First-principles data

## Al7BN8 (Cm, monoclinic), point defect K_B, atomically ordered alloy
r²SCAN with HSE06 band edges + a polaron self-interaction correction results
remark: not converged with the cell's size; such peaks were too low in GaN
emission peak if radiative (electron capture at charge -1): 2.54 eV

## HfO2(001) (monoclinic, clean surface), surface Hf atom (bonded to 5 O, and to F of the adsorbate; 0.8 Å below the adsorbate-free surface's top heavy atom) beside reacted F2 (split into 2 × F (on Hf)), θ = 0.95 nm⁻²
r²SCAN on r²SCAN+rVV10 geometries results
remark: the surface is metastable, as it has a lower form; other products may be lower
Bader charge of Hf (ground state): 2.64 e
Bader charge of Hf (with the core hole, counting its charge): 2.81 e

## zinc-blende GaP (F-43m), N on P's site next to a vacancy of P, charge 0, spin 1/2, about C1 symmetry, nucleus: Ga with 1 N at 2.03 Å and 3 P at 2.38 to 2.40 Å, 3.39 Å from the atom with the most spin
r²SCAN on HSE06 geometries results
remark: this charge is never the stable one; the isotropic part lacks core polarization; in a test radical the isotropic part was over 25% off the all-electron value
isotropic ⁶⁹Ga hyperfine coupling a: 95.4 MHz
axial ⁶⁹Ga hyperfine coupling b (A∥ = a + 2b): 4.88 MHz

## reaction ScCp3* → Sc(cyclo[CCHCHCHCH])Cp2* + H* on Al/Sc-terminated Al3Sc(111) precovered with 15.3 Al per nm², periodic surface cell of 2.03 square nanometres
r²SCAN+rVV10//rev-vdW-DF2 results
remark: the same calculation in rev-vdW-DF2 missed its lab check on clean surfaces' barriers; the barrier may be too high, as the path starts above the reactants' lowest state; the surface itself rearranges; a lower path, on which other bonds change too, may exist; the barrier may be too low, as DFT didn't follow the whole path
energy of the transition state relative to the gas-phase reactant: 0.05 eV
energy of the transition state less that on the clean surface, both relative to the gas: 0.43 eV

## an O vacancy near the interface of amorphous Al2O3 on ZnO(11-20), 3.8 Å into the ZnO from interface 1, at a site bonded to 4 Zn
TASK results
remark: one site in one model; a metastable level in HSE06; the same calculation in HSE06 missed its lab check
transition level above valence band of ZnO (+2/+1): 1.07 eV
transition level above valence band of ZnO (+1/0): 0.19 eV

## BN (F-43m, cubic), (v_N + O_N) complex, net charge +1, electron spin 1/2, roughly Cs local symmetry
hybrid DFT (HSE06) results
remark: this charge is never the stable one
net spin on all the B atoms: 0.82 electrons
net spin on all the N atoms: 0.14 electrons
net spin on all the O atoms: 0.03 electrons

## interstitial Cl in amorphous In-Zn-O with an In/Zn atomic ratio of 1/2
hybrid DFT (HSE06) results
remark: a learned potential made the glass; not checked against measurements; a lower hop is often missed; one hop doesn't show how mobile it is; the sites that gave a value needn't be typical
standard deviation over sites of the lowest single-hop barrier (charge -1, Cl moves to another place): 0.23 eV

## Ga2O3 in the amorphous state, Ga atom (bonded to 4 O; 3.32 Å from the defect) at an O vacancy with one H 2.3 Å away (charge -1; as H on metal; the missing O was bonded to 3 Ga; the metals nearest to the vacant site are Ga at 1.0 Å, Ga at 1.7 Å, Ga at 3.0 Å, Ga at 3.5 Å and Ga at 3.6 Å)
LAK on r²SCAN geometries results
remark: such values missed their lab check; a learned potential made the glass; metals trap two of the electrons; includes a lasting rearrangement of the glass
quadrupole coupling C_Q of ⁷¹Ga: 11.4 MHz

## the reaction Zr(cyclo[C(CH2)CHCHCHCH])* → Zr* + cyclo[C(CH2)CHCHCHCH]* on Al-terminated D023-ZrAl3(110)
r²SCAN+rVV10//rev-vdW-DF2 results
remark: the same calculation in rev-vdW-DF2 missed its lab check; a much lower path may exist
activation barrier from the adsorbed reactant: 2.77 eV

## bridged organosilica glass (SiCOH) with 25% CH2 and 75% O bridges (simulated as Si32C16O48H32), reaction Si-C + HBr → Si-Br + H-C of one molecule with one Si-C bond, attack on Si bonded to 2 O and 2 C, cleaving one typical 1.85 Å bond to C that carries 2 H and 2 Si, at 109°, 109° and 110° to that bond
transition-state theory on r²SCAN+rVV10 results
remark: not checked against measurements; the glass is a bond-switching model; no tunnelling or back reaction
log10 of the prefactor in s⁻¹ (including the zero-point term, 25 °C): 12.8
log10 of the rate constant in s⁻¹ (once the molecule is beside the bond, 400 °C): 3.7
log10 of the rate per bond in s⁻¹ (in equilibrium with the gas at 1 bar, 400 °C): -6.1
log10 of the prefactor in s⁻¹ (including the zero-point term, 400 °C): 12.8
log10 of the rate constant in s⁻¹ (once the molecule is beside the bond, 900 °C): 7.6
log10 of the rate per bond in s⁻¹ (in equilibrium with the gas at 1 bar, 900 °C): -1.2

## amorphous oxide of Ga and Zn in the atomic ratio 5:1, Ga atom (with a share of the trapped electrons; neighbours O at 1.95, 1.97, 2.09 and 2.24 Å; nearest metal Zn at 2.34 Å; 3.68 Å from the defect) at interstitial H (charge -1; as a hydroxyl; nearest metals Zn at 2.5 Å, Ga at 2.5 Å, Zn at 2.6 Å, Ga at 2.8 Å and Ga at 3.0 Å)
HSE06 on r²SCAN geometries results
remark: such values missed their lab check; a learned potential made the glass; metals trap two of the electrons
quadrupole coupling C_Q of ⁷¹Ga: -30.4 MHz
field-gradient asymmetry η: 0.28

## oxidation by HO2⁻(aq) of the Si-C bond of the Si(OH)F2-CH3 cluster, a model of low-k organosilicate, explicit solvation by 3 extra waters, 1 molar etchant, oxidation in more than one elementary step
PBE0-D3(BJ)/SMD//B3LYP-D4 results
remark: this method missed its lab check
Gibbs energy barrier at 25 °C (largest rise from the reactants or any minimum reached first): 100.9 kJ/mol
log10 of the Eyring rate per bond in s⁻¹ (25 °C, 1 mol/L of etchant): -4.9

## O_i near the interfaces of HfO2 with a SiO2 interlayer on Si(001), upper (001) Si/SiO2 face, interface 1, 0.8 Å into Si, bonded to 2 Si (charge 0) or 2 Si (charge -2)
DFT (r2SCAN) results
remark: one site in one model; the defect moves or rebonds away from this site; not converged with the cell's size; its depth differs with its charge; the same calculation in HSE06 missed its lab check
effective correlation energy U (charge -1): -8.71 eV

## ordered Mg0.75Cd0.25Te (P-43m, cubic), point defect K_Cd, atomically ordered alloy
hybrid DFT (HSE06) results
distance from the K atom to its nearest neighbour, Te (charge +1): 3.30 Å
displacement of the K atom from the lattice site (charge +1): 0.80 Å
distance from the K atom to its nearest neighbour, Te (charge 0): 3.23 Å
displacement of the K atom from the lattice site (charge 0): 0.47 Å
distance from the K atom to its nearest neighbour, Te (charge -1): 3.19 Å
displacement of the K atom from the lattice site (charge -1): 0.04 Å

## amorphous In-Ga-Zn oxide (In:Ga:Zn = 4:1:1), O atom (neighbours Zn at 2.05 Å (which has 4 O), In at 2.15 Å (5 O), In at 2.16 Å (6 O), In at 2.41 Å (6 O); 2.56 Å from the defect) at an O vacancy (charge +2; the missing O was bonded to 3 In and 2 Zn; nearest metals In at 2.3 Å, Zn at 2.5 Å, In at 2.5 Å, Zn at 2.5 Å and In at 2.6 Å), 1 eV broadening, energy scale calibrated to ZnO's measured peak
r²SCAN with half a core hole results
remark: not checked against measurements; a learned potential made the glass; includes a lasting rearrangement of the glass
peak cross-section of the O K-edge absorption (1st of 2 peaks): 1.47 Mb
peak cross-section of the O K-edge absorption (2nd of 2 peaks): 0.97 Mb

## hexagonal La2O3 (P-3m1), Sr on La's site next to interstitial H, charge 0, C1 symmetry, local vibrational mode: the highest of 3, mainly a stretch of O-H
RPBE at r²SCAN's lattice results
remark: rough, as the stretch pulls hard on its neighbours
harmonic wavenumber: 3403 cm-1